First-principles data

Within HSE06 at r2SCAN's lattice, Pt on Si's site next to interstitial O in diamond cubic Si in Fd-3m (charge +1, Cs symmetry, local vibrational mode: the 2nd highest of 2, mostly of atoms other than the defect's O) is found to have a harmonic frequency calculated in the 64-atom host supercell with one k-point of 613 cm⁻¹.